Computed values

Within DD-r2SCAN, Rhᵢ in 4H-SiC in No. 186 (lowest formation energy configuration for each q) (remark: the spin is unsure; not checked against measurements) is found to have a minimum eigenvalue of the elastic dipole tensor P(q = +1), electron chemical potential at the VBM (positive for a defect that expands the host) of 15.3 eV, an intermediate principal value of the force dipole tensor (elastic dipole, positive for dilation of the crystal) in the +1 charge state, EF at the valence band top of 25.1 eV and a largest principal value of the elastic dipole tensor in charge state +1 with the Fermi level at the VBM (positive for lattice expansion) of 25.1 eV.
Within r2SCAN, Os_Hf in monoclinic HfO₂ (lowest formation energy configuration for each q) (remark: the supercell may bias an open shell's anisotropy; not checked against measurements) is found to have a minimum eigenvalue of the elastic dipole tensor P(q = -1), electron chemical potential at the VBM (positive for a defect that expands the host) of -4.7 eV, an intermediate principal value of the force dipole tensor (elastic dipole, positive for dilation of the crystal) in the -1 charge state, EF at the valence band top of 1.3 eV and a largest principal value of the elastic dipole tensor in charge state -1 with the Fermi level at the VBM (positive for lattice expansion) of 5.1 eV.